{"compound": "monoclinic TiV5C3(010)", "space_group": "No. 12", "method": "r2SCAN+rVV10", "surface energy γ [J/m2]": 3.24}
{"compound": "Cs5Rb10Cu15SbO4(AsO4)9", "space_group": "Cm", "system": "(13-1) surface", "method": "r²SCAN", "remark": "perhaps lowered by a distortion", "surface energy γ [J/m2]": 0.48}
{"compound": "monoclinic CdZnAs4", "space_group": "No. 14", "method": "HSE", "magnetic moment per atom [Bohr magnetons per atom]": 0.00}
{"compound": "trigonal GdIn13Se21", "space_group": "No. 143", "method": "r2SCAN+rVV10", "remark": "the magnetic order is undecided", "maximum local magnetic moment [μB]": 6.98, "net magnetization [T]": 0.09, "ferromagnetic stabilization energy relative to the lowest competing magnetic order [meV per magnetic atom]": 0.0}
{"compound": "cubic Ni3Ga4Si3", "space_group": "No. 229", "method": "r²SCAN", "ρ_calc [g cm⁻³]": 6.41, "decomposition energy (negative if stable) [meV per atom]": 233, "atomization energy per atom [eV atom⁻¹]": 4.04, "electronic DOS g(EF) [per eV per atom]": 0.43}
{"compound": "monoclinic Nb24As17S10", "space_group": "No. 8", "method": "r²SCAN", "decomposition energy (negative if stable) [meV per atom]": 30, "electronic DOS g(EF) [per eV per atom]": 0.18}
{"compound": "triclinic CaCu15ZnGa15Te32", "space_group": "No. 1", "method": "HSEsol", "theoretical E_gap [eV]": 1.36}
{"compound": "monoclinic Cd7I12", "space_group": "No. 10", "system": "neutral vacant cadmium site (Va_Cd), Cd-rich chemical potentials", "method": "r2SCAN+rVV10", "formation enthalpy [eV]": 0.78}
{"compound": "orthorhombic BaSr2Al2N4", "space_group": "No. 52", "method": "r²SCAN", "ρ_calc [g cm⁻³]": 4.75, "atomization energy per atom [eV atom⁻¹]": 4.72}
{"compound": "tetragonal Ta2Te(001)", "space_group": "No. 129", "method": "r2SCAN+rVV10", "surface energy γ [J/m2]": 0.26}
{"compound": "triclinic CaTh4(AsO4)6", "space_group": "No. 1", "system": "neutral vacant oxygen site (Va_O), O-rich chemical potentials", "method": "r²SCAN", "formation enthalpy [eV]": 2.13}
{"compound": "Er6IrI10", "space_group": "P-1", "method": "r2SCAN+rVV10", "V/N [A^3/atom]": 36.1}
{"compound": "monoclinic Zr8C2N(111)", "space_group": "No. 12", "method": "r2SCAN+rVV10", "surface energy γ [J/m2]": 2.12}
{"compound": "monoclinic PbSnSe2", "space_group": "No. 8", "method": "vdW-DF3-opt2", "formation enthalpy [eV atom⁻¹]": -0.49}
{"compound": "rhombohedral LaAuO2", "space_group": "No. 166", "method": "HSE", "theoretical direct band gap [eV]": 3.84, "theoretical Eg (with SOC) [eV]": 3.46, "ρ_calc [g cm⁻³]": 7.90, "decomposition energy (negative if stable) [meV per atom]": 26}
{"compound": "RbCaAl3Si5O16", "space_group": "P3", "method": "r2SCAN+rVV10", "ρ_calc [g cm⁻³]": 2.79, "decomposition energy (negative if stable) [meV per atom]": 48, "atomization energy per atom [eV atom⁻¹]": 6.37}
{"compound": "monoclinic BeGaBr3", "space_group": "No. 14", "system": "neutral vacant gallium site (Va_Ga)", "method": "r²SCAN", "net moment change per monovacancy (ΔM_vac) [μB]": 1}
{"compound": "orthorhombic K2Sn3O7(100)", "space_group": "No. 62", "method": "r²SCAN", "surface energy γ [J/m2]": 0.82}
{"compound": "monoclinic ZrNbGaGe3", "space_group": "No. 5", "method": "r²SCAN", "V/N [A^3/atom]": 17.1}
{"compound": "orthorhombic Ba2CdHfO5", "space_group": "No. 62", "method": "r2SCAN (on a learned potential's structures, which DFT didn't relax again where its forces were small, with any size correction from that potential's own relaxations)", "remark": "here with no correction for the supercell's size", "lowest energy barrier for long-range migration of interstitial Cu [eV]": 1.02}
{"compound": "monoclinic NiW2O7", "space_group": "No. 13", "method": "r2SCAN+U+rVV10", "magnetic moment per atom [Bohr magnetons per atom]": 0.00}
{"compound": "rhombohedral Mg2Sn5Te8", "space_group": "No. 166", "method": "r²SCAN", "remark": "the magnetic order is undecided", "magnetic moment per atom [Bohr magnetons per atom]": 0.02}
{"compound": "orthorhombic FeNi2Pt3", "space_group": "No. 65", "system": "neutral vacant iron site (Va_Fe)", "method": "r²SCAN", "net moment change per monovacancy (ΔM_vac) [μB]": -3.45}
{"compound": "tetragonal Ag3Hg2Zn2", "space_group": "No. 139", "method": "r²SCAN", "ρ_calc [g cm⁻³]": 11.37, "decomposition energy (negative if stable) [meV per atom]": 53, "atomization energy per atom [eV atom⁻¹]": 1.76, "electronic DOS g(EF) [per eV per atom]": 0.23}